Computed values

- Cl_Se defect in a free-standing 2H-WSe₂ monolayer: rev-vdW-DF2 (remark: not checked against measurements) uncharged-defect formation energy (μ from Cl₂ gas and solid Se) 1.10 eV
- B_S defect in a free-standing 2H-MoS₂ monolayer: HSE06 (remark: not checked against measurements) formation energy when neutral (from α-B and α-S) 4.11 eV
- substitutional niobium on the tungsten sublattice of an unsupported 2H-WS₂ monolayer at 4% tensile biaxial strain: rev-vdW-DF2 (remark: a lower bound, as the guest's own compounds aren't counted; not checked against measurements) formation energy at q = 0 under tungsten-rich conditions with body-centered cubic niobium as the Nb source -1.10 eV, formation energy at q = 0 under sulfur-rich conditions with body-centered cubic niobium as the Nb source -3.44 eV
- Ta-doped 2H-MoSe₂ monolayer (free-standing) with Ta replacing Mo and a neighbouring adsorbed H atom: r²SCAN+rVV10 (remark: the same atoms are lower as another defect; a lower bound, as the guest's own compounds aren't counted; not checked against measurements) E_form (neutral, Mo-rich, Ta ref. bcc Ta, H ref. H₂ gas) 0.19 eV, E_form (neutral, Se-rich, Ta ref. bcc Ta, H ref. H₂ gas) -1.85 eV
- single Ge-for-B substitution adjacent to adsorbed atomic hydrogen in a monolayer of hexagonal BN in vacuum: rev-vdW-DF2 (remark: depends on the cell's size; a lower bound, as the guest's own compounds aren't counted; not checked against measurements) formation energy when neutral (B-rich, with Ge from diamond-structure Ge and H from H2 gas) 3.55 eV, formation energy when neutral (N-rich, with Ge from diamond-structure Ge and H from H2 gas) 1.00 eV